Crystal, Symmetry, System, Theory, Remark, Result, experiment
"rhombohedral KNdS2 (10-14) on an anti-Ruddlesden-Popper Ca4P2O (101) substrate, fit 2", -, -, r2SCAN+rVV10, -, work of separation 0.865 J/m²; shortest distance across 2.73 Å; interface dipole 0.156 eV, -
Pmn21 Ag3PS4(010) on P42/nmc ZrO2(101), -, -, r2SCAN+rVV10, -, work of separation 0.611 J/m²; shortest distance across 2.51 Å; interface dipole 0.228 eV, -
I4/mcm Ta5Si3(110) on P63/mmc Cd(10-11), -, -, r2SCAN+rVV10, -, work of separation 2.81 J/m²; shortest distance across 2.55 Å; contact potential 0.211 eV, -
"fcc Au (100) on a cubic CaTe (100) substrate, fit 2", -, -, r2SCAN+rVV10, -, shortest distance across 2.77 Å; interface dipole 1.42 eV, -
"CrB-type TaB (001) on a cubic Ba3SnO (110) substrate, fit 2", -, -, r2SCAN+rVV10, -, work of separation 1.30 J/m²; shortest distance across 2.65 Å; contact potential 2.03 eV, -
"P63/mmc Li3As(10-11) on I-42d CaGeN2(100), fit 2", -, -, r2SCAN+rVV10 with HSE06 band edges, -, valence offset (film less substrate) 0.656 eV; conduction offset (film less substrate) -2.27 eV, -
Pm-3m Pd3Sn(100) on P63/mmc Tl(10-10), -, -, r2SCAN+rVV10, -, work of separation 2.46 J/m²; shortest distance across 2.74 Å; contact potential 1.40 eV, -
Ba0.5Sr0.5Sn0.25Ge0.75O3/Ba0.5Pb0.5Sn0.25Ti0.75O3 on Ba0.5Sr0.5Sn0.25Ge0.75O3(001), -, -, a dielectric-dependent hybrid + spin-orbit coupling, this method failed a lab check: barrier for electrons, electron barrier from the first layer into the second 1.23 eV, -
"orthorhombic Bi2SiO5 (110)/cubic Si (100), fit 3", -, -, r2SCAN+rVV10 with HSE06 band edges, -, valence offset (film less substrate) -2.29 eV; conduction offset (film less substrate) 0.328 eV, -
Fe (110)/1L MoSi2N4 contact, -, -, r2SCAN+rVV10 with HSE06 band edges, "this method failed a lab check: a barrier's change between two contacts, against spectra", electron barrier 0.327 eV; hole barrier 2.05 eV, -
AlPtMn, "P6_3/mmc, hexagonal", -, r²SCAN, -, bulk modulus 154 GPa, -
Cr (110)/baddeleyite-structured ZrO2 (−111), -, -, r2SCAN+rVV10, this method failed a lab check: a work of adhesion's change between two substrates, work of separation 2.08 J/m²; work of adhesion (at most twice the metal's surface energy) 2.08 J/m²; contact angle 110 degrees, -
ReSc3O, "C2/m, monoclinic", -, r²SCAN, the crystal is unstable, energy given off on taking up solid Mg 0.32 eV per Mg atom, -
B33 titanium nickelide, -, "partner: Cu(001), face: (0 1 0)", r²SCAN, -, work of adhesion to Cu(001) by r2SCAN 2.94 J/m²; wetting ratio with Cu(001) by r2SCAN 0.841; energy of the interface with Cu(001) by r2SCAN 0.68 J/m², -
MoZnN2, "P6_3mc, hexagonal", -, r²SCAN, -, magnetic moment 0.00 μB/atom, -
C49 ZrSi2 (021)/hexagonal CaAgP (10-10) interface, -, -, r2SCAN+rVV10 with HSE06 band edges, this method failed a lab check: a barrier's change between two metals on one substrate, electron barrier -0.125 eV; hole barrier 0.267 eV, -
cubic Y2Ti2O7 (100) on a monoclinic Zn3Mo2O9 (10-2) substrate, -, -, r2SCAN+rVV10, -, work of separation 0.995 J/m²; shortest distance across 1.86 Å; interface dipole -0.0522 eV, -
interface between Ti and InP (001), -, -, r2SCAN with HSE06 band edges, this method failed a lab check: a barrier's change between two contacts on one III–V crystal; this method failed a lab check: a barrier's change between two nitrides or other such compounds on Si or Ge, electron barrier 0.163 eV; hole barrier 1.17 eV, "Ti on InP: Schottky barrier for electrons = 0.42 eV ((100) face, 300 K, n-type, chemically etched surface, Au/Ti contact, I-V), Schottky barrier for holes = 0.74 eV (p-type)"
P63/mmc InGaO3(0001) on P-3m1 Ba5Nb4O15(0001), -, -, r2SCAN+rVV10, -, work of separation 0.514 J/m²; shortest distance across 1.95 Å; interface dipole 1.19 eV, -
Cu (001)/YF3 (010), -, -, r2SCAN+rVV10 with HSE06 band edges, -, electron barrier 3.64 eV, -
"interface of InAlAs (18.75% In) with Al0.6875Ga0.3125As0.625Sb0.375, strained to GaAs (001)", -, -, HSE06 + spin-orbit coupling, -, electron barrier from the first layer into the second 0.0695 eV; hole barrier from the first layer into the second -0.669 eV; calculated first layer's gap 1.85 eV; calculated second layer's gap 1.25 eV, -
hexagonal Ba4Ta2O9 (0001)/cubic AlSb (110), -, -, r2SCAN+rVV10 with HSE06 band edges, -, valence offset (film less substrate) -1.59 eV; conduction offset (film less substrate) 2.46 eV, -
amorphous Sc0.6Hf0.4O1.46N0.16 on 4H-SiC, -, -, r2SCAN with hybrid band edges, a learned potential made the glass, hole barrier 1.77 eV, -
Zn2GeS4, "I-42m, tetragonal", -, r²SCAN, -, shear modulus 28 GPa; Young's modulus 69 GPa, -
rhombohedral PdCoO2 (0001) on a γ-Bi2MoO6 (120) substrate, -, -, r2SCAN+rVV10, this method failed a lab check: work of separation, work of separation 1.98 J/m², -
Fm-3m Ag(100) on Pa-3 PdSb2(100), -, -, r2SCAN+rVV10, -, work of separation 1.52 J/m²; shortest distance across 2.75 Å; contact potential -0.323 eV, -
orthorhombic Ti9Se2 (100)/monoclinic HfS3 (001) interface, -, -, r2SCAN+rVV10 with HSE06 band edges, this method failed a lab check: a barrier's change between two metals on one substrate, electron barrier 0.0771 eV; hole barrier 1.86 eV, -
face-centered cubic Ag (110) on a tetragonal ScVO4 (101) substrate, -, -, r2SCAN+rVV10, this method failed a lab check: work of separation, work of separation 0.696 J/m², -
orthorhombic BaH2 (100)/orthorhombic PbZrO3 (100), -, -, r2SCAN+rVV10 with HSE06 band edges, -, valence offset (film less substrate) 0.514 eV; conduction offset (film less substrate) 0.864 eV, -
tetragonal AlInP2 (112) [zincblende (110)]/pyrochlore La2Zr2O7 (110), -, -, r2SCAN+rVV10 with HSE06 band edges, -, valence offset (film less substrate) 2.79 eV; conduction offset (film less substrate) -0.567 eV, -
orthorhombic BaI2 (001) on a perovskite YCrO3 (110) substrate, -, -, r2SCAN+rVV10, -, work of separation 0.964 J/m²; shortest distance across 2.44 Å; interface dipole 0.184 eV, -
In0.125Al0.4375Ga0.4375As/InP on InP(001), -, -, HSE06 + spin-orbit coupling, -, electron barrier from the first layer into the second -0.270 eV; hole barrier from the first layer into the second 0.356 eV; calculated first layer's gap 1.30 eV; calculated second layer's gap 1.38 eV, -